| crystal | space group | method | rigidity modulus [GPa] | Young's modulus E [GPa] |
|---|---|---|---|---|
| Be5TiN4 | Pmma | r2SCAN | 188 | 443 |
| LaYAl2O6 | Pmc21 | r2SCAN | 123 | 305 |
| Ti2Os3Al | P-3m1 | r2SCAN | 124 | 321 |
| NaCu3O4 | Pm-3n | r²SCAN+U | 46 | 127 |